Simulation summary

When the reaction C2H2(g) → C2H2* (addition to dangling bonds; one C atom bonds to the bare site) at a bare C atom on 4H-SiC(000-1) that is otherwise covered with H (with an H-terminated C neighbour, 0.98 nm² supercell) is calculated with transition-state theory on r2SCAN+rVV10 (remark: this method missed its lab check on barriers), the log10 of the rate of crossing the barrier in s⁻¹ (from the gas at 1 Torr, per free site, 1100 °C) is 3.8, the log10 of the rate of crossing the barrier in s⁻¹ (from the gas at 1 Torr, per free site, 1350 °C) is 3.9 and the log10 of the rate of crossing the barrier in s⁻¹ (from the gas at 1 Torr, per free site, 1600 °C) is 4.0.

When the reaction O-WF5* + NH3 → O-WF4(NH2)* + HF (co-reactant's ligand exchange; following O-H* + WF6 → O-WF5* + HF; the grafted W is bonded to one O of the surface) on α-cristobalite SiO2(101) with 4.9 single silanols per nm² (1.63 nm² cell) is calculated with transition-state theory on HSE06-D3(BJ)//r2SCAN+rVV10 (remark: r2SCAN+rVV10 missed its lab check on barriers; a higher saddle may lie on the way; a lower path may exist; the products lie above the transition state), the log10 of the rate of crossing the barrier in s⁻¹ (from the gas at 1 Torr, per free site, 100 °C) is -4.4, the log10 of the rate of crossing the barrier in s⁻¹ (from the gas at 1 Torr, per free site, 200 °C) is -3.3, the log10 of the rate of crossing the barrier in s⁻¹ (from the gas at 1 Torr, per free site, 300 °C) is -2.6, the log10 of the rate of crossing the barrier in s⁻¹ (from the gas at 1 Torr, per free site, 400 °C) is -2.0, the log10 of the rate constant of crossing the barrier in s⁻¹ (from the adsorbed state, 100 °C) is -1.0 and the log10 of the rate constant of crossing the barrier in s⁻¹ (from the adsorbed state, 200 °C) is 1.9.

When the reaction AsH3(g) → AsH2* + H* (dissociative adsorption) at two bonded surface atoms (bare Si and bare Si) on Si(110) surface with all other surface sites capped by H (periodic surface cell, 1.25 nm²) is calculated with transition-state theory on HSE06-D3(BJ)//r2SCAN+rVV10 with a ωB97M-V cluster correction (remark: r2SCAN+rVV10 missed its lab check on barriers), the log10 of the rate of crossing the barrier in s⁻¹ (from the gas at 1 Torr, per free site, 400 °C) is 3.4, the log10 of the rate of crossing the barrier in s⁻¹ (from the gas at 1 Torr, per free site, 600 °C) is 3.3, the log10 of the rate of crossing the barrier in s⁻¹ (from the gas at 1 Torr, per free site, 800 °C) is 3.2, the log10 of the rate of crossing the barrier in s⁻¹ (from the gas at 1 Torr, per free site, 1000 °C) is 3.2, the log10 of the rate constant of crossing the barrier in s⁻¹ (from the adsorbed state, 400 °C) is 8.2 and the log10 of the rate constant of crossing the barrier in s⁻¹ (from the adsorbed state, 600 °C) is 9.3.

We ran transition-state theory on HSE06-D3(BJ)//r2SCAN+rVV10 on the reaction N-Hf(NH2)2(NEtMe)* + NH3 → N-Hf(NH2)3* + HNEtMe (co-reactant's ligand exchange; following N-H* + Hf(NEtMe)4 → N-Hf(NEtMe)3* + HNEtMe and then N-Hf(NEtMe)3* + NH3 → N-Hf(NH2)(NEtMe)2* + HNEtMe and then N-Hf(NH2)(NEtMe)2* + NH3 → N-Hf(NH2)2(NEtMe)* + HNEtMe; the grafted Hf is bonded to one NH and one NH2 of the surface) on β-Si3N4(0001), surface coverage 6.0 NH2 nm⁻² and 6.0 NH nm⁻² (periodic surface cell, 1.50 nm²) (remark: r2SCAN+rVV10 missed its lab check on barriers) and found that its log10 of the rate of crossing the barrier in s⁻¹ (from the gas at 1 Torr, per free site, 100 °C) is -0.3, its log10 of the rate of crossing the barrier in s⁻¹ (from the gas at 1 Torr, per free site, 200 °C) is 0.2, its log10 of the rate of crossing the barrier in s⁻¹ (from the gas at 1 Torr, per free site, 300 °C) is 0.6, its log10 of the rate of crossing the barrier in s⁻¹ (from the gas at 1 Torr, per free site, 400 °C) is 0.9, its log10 of the rate constant of crossing the barrier in s⁻¹ (from the adsorbed state, 100 °C) is 3.0 and its log10 of the rate constant of crossing the barrier in s⁻¹ (from the adsorbed state, 200 °C) is 5.0.

When the reaction BH3(g) → BH2* + H* (dissociative adsorption; BH2 goes to the Ge rest atom and H to the Ge adatom) at an adatom and the nearest rest atom (bare Ge and bare Ge) on unpassivated Ge(111)-2×2 surface with germanium adatoms (periodic surface cell, 1.66 nm²) is calculated with transition-state theory on RPBE//r2SCAN+rVV10 (remark: r2SCAN+rVV10 missed its lab check on barriers; other bonds change too), the log10 of the rate of crossing the barrier in s⁻¹ (from the gas at 1 Torr, per free site, 300 °C) is -0.3, the log10 of the rate of crossing the barrier in s⁻¹ (from the gas at 1 Torr, per free site, 400 °C) is 0.1, the log10 of the rate of crossing the barrier in s⁻¹ (from the gas at 1 Torr, per free site, 500 °C) is 0.4, the log10 of the rate constant of crossing the barrier in s⁻¹ (from the adsorbed state, 300 °C) is 2.4, the log10 of the rate constant of crossing the barrier in s⁻¹ (from the adsorbed state, 400 °C) is 3.9 and the log10 of the rate constant of crossing the barrier in s⁻¹ (from the adsorbed state, 500 °C) is 4.9.

We ran transition-state theory on HSE06-D3(BJ)//r2SCAN+rVV10 on the reaction Ge2H6(g) → GeH3* + GeH3* (dissociative adsorption; the two halves go to facing atoms of two dimer rows) at whichever two nearby dimer atoms give the lowest path (bare Ge and bare Ge) on clean Ge-terminated Si(001)-(2×1) (periodic surface cell, 2.36 nm²) (remark: r2SCAN+rVV10 missed its lab check on barriers) and found that its log10 of the rate of crossing the barrier in s⁻¹ (from the gas at 1 Torr, per free site, 400 °C) is 2.4, its log10 of the rate of crossing the barrier in s⁻¹ (from the gas at 1 Torr, per free site, 600 °C) is 2.3, its log10 of the rate of crossing the barrier in s⁻¹ (from the gas at 1 Torr, per free site, 800 °C) is 2.2, its log10 of the rate of crossing the barrier in s⁻¹ (from the gas at 1 Torr, per free site, 1000 °C) is 2.2, its log10 of the rate constant of crossing the barrier in s⁻¹ (from the adsorbed state, 400 °C) is 7.7 and its log10 of the rate constant of crossing the barrier in s⁻¹ (from the adsorbed state, 600 °C) is 8.8.

We ran transition-state theory on HSE06-D3(BJ)//r2SCAN+rVV10 on the reaction O-H* + WF6 → O-WF5* + HF (first ligand exchange) on hydroxylated monoclinic HfO2(001), with 7.6 bridging OH per nm² (1.06 nm² cell) (remark: r2SCAN+rVV10 missed its lab check on barriers; a barrierless path may exist; other bonds change too; the saddle may be that of another motion) and found that its log10 of the rate of crossing the barrier in s⁻¹ (from the gas at 1 Torr, per free site, 400 °C) is 3.1, its log10 of the rate constant of crossing the barrier in s⁻¹ (from an intermediate, 100 °C) is -0.3, its log10 of the rate constant of crossing the barrier in s⁻¹ (from an intermediate, 200 °C) is 2.4, its log10 of the rate constant of crossing the barrier in s⁻¹ (from an intermediate, 300 °C) is 4.2 and its log10 of the rate constant of crossing the barrier in s⁻¹ (from an intermediate, 400 °C) is 5.4.

When the reaction PH3(g) + H* → PH2* + H2(g) (exchange with a surface group; the molecule's H atom bonds to the surface group's H atom, and the rest of the molecule stays on the surface) at a surface P atom on H-terminated GaP(001)-(2×2) (one H atom per surface dimer, 1.18 nm² supercell) is calculated with transition-state theory on RPBE//r2SCAN+rVV10 (remark: not checked against measurements), the log10 of the rate of crossing the barrier in s⁻¹ (from the gas at 1 Torr, per free site, 400 °C) is -12.6, the log10 of the rate of crossing the barrier in s⁻¹ (from the gas at 1 Torr, per free site, 550 °C) is -9.9 and the log10 of the rate of crossing the barrier in s⁻¹ (from the gas at 1 Torr, per free site, 700 °C) is -7.9.